First-principles data

DFT-r2SCAN run on MgZrNi (space group P4/mbm, #127) finished: net spin moment = 0.00 μ_B/atom
r2SCAN+rVV10 run on MnSb₂Se₄ (space group P3̄m1, #164) finished: net spin moment = 0.00 μ_B/atom
DFT-r2SCAN run on pyrochlore Gd₂Hf₂O₇ finished: net spin moment = 0.00 μ_B/atom
r2SCAN+U run on Mn₂O₃ (space group Ia3̄, #206) finished: net spin moment = 1.60 μ_B/atom